According to r2SCAN meta-GGA, MnPd$_4$Ag$_3$ (I4/mmm, no. 139) has a reflectance (λ = 450 nm) of 55 %, a reflectance (λ = 550 nm) of 58 %, a reflectance (λ = 633 nm) of 57 % and a reflectance (λ = 650 nm) of 57 %.

At the r2SCAN+rVV10 level, C$_{24}$H$_{12}$B$_2$N$_4$S$_4$ (P-1, no. 2) shows an E$_{hull}$ of 362 meV per atom, a cohesion energy of 5.47 eV atom⁻¹ and a density of 1.52 g/cm^3.